Simulation summary

| Formula | Case | Method | Remark | Binding energy (positive if bound) relative to 2 separate atoms of interstitial H 4.5 Å into the amorphous Hf0.5Zr0.5O2 (Fermi level at mid-gap of amorphous Hf0.5Zr0.5O2) [eV] |
|---|---|---|---|---|
| V_O with 2 added H near the a-Hf0.5Zr0.5O2/a-SiO2 interface | 1.2 angstroms inside the Hf0.5Zr0.5O2 (amorphous) from interface 1 | r2SCAN meta-GGA | one site in one model; a nearby site is lower; a lower state of another sort isn't counted; a lower structure may be missing; not checked against measurements | -0.93 |